Simulation summary

| formula | space group | case | theory | result |
|---|---|---|---|---|
| BaSn2O3 | C2/c | - | HSE06, on the structure from r2SCAN+rVV10 | electronic permittivity in HSE06 5.26 |
| Nb₅Ga | Cmmm, No. 65 | (100) surface plane | DFT-r2SCAN | work function 4.61 eV |
| BaGa₂B₂O₇ | Cmcm, No. 63 | - | DFT-r2SCAN | energy of formation -2.57 eV per atom |
| ordered Cd₀.₂₅Zn₀.₇₅Te | P4̄3m, No. 215 | - | DFT-r2SCAN | shear modulus 21 GPa; Young's modulus 55 GPa |
| Bi₃SeS₃ | P2₁/m, No. 11 | - | r2SCAN+rVV10 | width of the clear window above the lowest plasmon 0.00 eV; width of the hyperbolic range of photon energy 0.85 eV; chroma C* 4; lightness L* 76; redness a* -4; yellowness b* -1 |
| Li2ZnSnSe4 | I-4 | temperature: 300, mass of: Li, mass: 63.5 | Boltzmann equation in r2SCAN+rVV10, with Li's mass set to 63.5 | mean lattice thermal conductivity at 300 K by the Boltzmann equation in r2SCAN, with one element's mass changed 4.22 W/(m K); lattice thermal conductivity in its best direction at 300 K by the Boltzmann equation in r2SCAN, with one element's mass changed 5.01 W/(m K); lattice thermal conductivity in its worst direction at 300 K by the Boltzmann equation in r2SCAN, with one element's mass changed 3.83 W/(m K); ratio of the best direction's lattice thermal conductivity to the worst's at 300 K by the Boltzmann equation in r2SCAN, with one element's mass changed 1.31; mean lattice thermal conductivity with one isotope of each element at 300 K by the Boltzmann equation in r2SCAN, with one element's mass changed 4.32 W/(m K); mean width of the phonons, as a share of their frequency, at 300 K by the Boltzmann equation in r2SCAN, with one element's mass changed 1.54 % |
| rock-salt neodymium monoselenide | - | - | phonons alone in PBEsol, at 300 K | mean free path of electrons at 300 K 4.6 nm |
| SrCaTiNbO6 | F-43m | - | G0W0@r2SCAN | narrowing of the bands at the Fermi level by G0W0 from r2SCAN 7 %; occupied bandwidth by G0W0 from r2SCAN 0.57 eV; quasiparticle weight Z at the Fermi level by G0W0 from r2SCAN 0.602 |
| Cd₂CP₂O₆Cl₂·5H₂O | P1̄, No. 2 | - | r2SCAN+rVV10 | shear modulus 15 GPa; Young's modulus 38 GPa |
| orthorhombic lanthanum scandium oxide | - | - | DFT-HSE06 | energy of formation -3.68 eV per atom |
| ScPd₆In₈ | R3̄, No. 148 | - | DFT-r2SCAN | calculated band gap 0.00 eV |
| PbTm₂S₄ | Pnma, No. 62 | - | DFT-HSE06 | electronic permittivity 6.75; lowest optical vibration at Γ 15 cm⁻¹; highest vibration at Γ, with the longitudinal shift 341 cm⁻¹ |